Computed values

At the DFT-r2SCAN level, S substituting for Se (2-fold site) in Ga5P3Se3 (Pm) (1 in 9) shows an a-axis lattice constant of 3.854 angstrom, a unit cell dimension b of 11.53 angstrom, a c-axis length of 5.507 angstrom, an average of the 2 shortest interatomic distances from the doping site of 2.226 angstrom and a change in average atomic volume of -0.607 %.
According to DFT (LDA), Cd1 Pb5 S6 (No. 12) (remark: without LO-TO splitting) has a highest-frequency Γ mode without LO–TO splitting of 251 cm⁻¹.
According to DFT-r2SCAN, the (111) surface of YGa3 (Pm-3m) (9.7 Å film) has an average nearest-neighbor distance of 2.903 angstrom, a film thickness (nucleus to nucleus) of 7.526 angstrom and a smallest interatomic separation of 2.821 angstrom.
At the DFT-HSE06 level, a neutral Ge vacancy in Ta2Ge (I4/mcm) (24-atom cell, Ta-rich) (remark: doubtful: it includes the strain energy of another functional's geometry) shows a defect formation energy of 1.32 eV.